First-principles data

r2SCAN meta-GGA gives TaNbNiP (P2_1/m) an electron occupation of the 3p subshell per phosphorus atom of 3.7 and a centroid of the occupied P 3p PDOS (EF = 0) of -5.32 eV.
r2SCAN meta-GGA gives HfPt8 (I4/mmm) an electron occupation of the 5d subshell per hafnium atom of 2.9, a centroid of the occupied Hf 5d PDOS (EF = 0) of -3.83 eV, an electron occupation of the 5d subshell per platinum atom of 8.9 and a centroid of the occupied Pt 5d PDOS (EF = 0) of -3.42 eV.